First-principles data

Formula	System	Method	Remark	Thermochemical threshold energy at 0 K [eV]
gas-phase AsH3⁺ formation via e⁻ + GaCl(AsH3) → GaCl + AsH3⁺ + 2e⁻	-	r2SCAN-D4//ωB97X-D3(BJ)	not checked against measurements	9.84
the gas-phase dissociative electron attachment e⁻ + ZnCl2(NH3) → ZnCl2⁻ + NH3	-	B2GP-PLYP-D3(BJ)//ωB97X-D3(BJ)	not checked against measurements	-0.23
Cl⁻ + TaCl2⁺ ion-pair channel of gas-phase TaCl3 under electron impact	-	PBE0-D3(BJ)//ωB97X-D3(BJ)	not checked against measurements; a ground state's spin is unsure	8.99
gas-phase CF3⁺ formation via e⁻ + AsH(CF3) → AsH + CF3⁺ + 2e⁻	-	PBE0-D3(BJ)//ωB97X-D3(BJ)	not checked against measurements	11.52
I⁻ + CClBr⁺ ion-pair channel of gas-phase CClBrI under electron impact	-	B2GP-PLYP-D3(BJ)//ωB97X-D3(BJ)	not checked against measurements	7.67
gas-phase dissociative ionization e⁻ + BMe2(NEt2) → BMe(NEt2) + CH3⁺ + 2 e⁻	-	B2GP-PLYP-D3(BJ)//ωB97X-D3(BJ)	not checked against measurements	14.04
gas-phase dissociative electron attachment e⁻ + Sn(vinyl) → Sn⁻ + C2H3	-	B2GP-PLYP-D3(BJ)//ωB97X-D3(BJ)	not checked against measurements	1.57
gas-phase dissociative ionization e⁻ + 2-C4F8 → CF3CFCF + CF3⁺ + 2 e⁻	parent molecule: (E)-octafluoro-2-butene	r2SCAN-D4//ωB97X-D3(BJ)	-	13.20
the gas-phase dissociative ionization e⁻ + GeMeF → GeMe + F⁺ + 2 e⁻	-	CCSD(T)//ωB97X-D3(BJ)	not checked against measurements	22.79
gas-phase ion-pair formation e⁻ + MeNHNH2 → NH2NHCH2⁺ + H⁻ + e⁻	parent molecule: methylhydrazine	PBE0-D3(BJ)//ωB97X-D3(BJ)	not checked against measurements	9.17
the gas-phase dissociative electron attachment e⁻ + GaMe2(SiMe3) → GaMe(SiMe3)⁻ + CH3	-	r2SCAN-D4//ωB97X-D3(BJ)	not checked against measurements	1.88
the gas-phase dissociative electron attachment e⁻ + Si(GeH3)F3 → SiF3⁻ + GeH3	-	PBE0-D3(BJ)//ωB97X-D3(BJ)	not checked against measurements	1.02
the gas-phase ion-pair formation e⁻ + RuF(CO)2 → Ru(CO)2⁺ + F⁻ + e⁻	-	CCSD(T)//ωB97X-D3(BJ)	not checked against measurements	9.00
gas-phase DI channel e⁻ + RhOI2 → 2e⁻ + RhOI⁺ + I	-	ωB97M-V//ωB97X-D3(BJ)	not checked against measurements; unsure, as CCSD(T) disagrees; includes a large, rough spin-orbit shift; a ground state's spin is unsure	10.77
gas-phase dissociative ionization e⁻ + Ti(OEt) → Ti⁺ + OEt + 2 e⁻	-	PBE0-D3(BJ)//ωB97X-D3(BJ)	not checked against measurements; a ground state's spin is unsure; a structure keeps a stray imaginary mode	10.51
gas-phase ion-pair formation e⁻ + Mg(iPr)Cl → MgCl⁻ + iPr⁺ + e⁻	-	ωB97M-V//ωB97X-D3(BJ)	not checked against measurements	7.86